| Compound | Case | Method | Remark | Static dielectric constant ε_0 |
|---|---|---|---|---|
| O1-NiO2 | -1.5% biaxial strain in the (0001) plane | PBE+D3(BJ) | doubtful | 14.6 |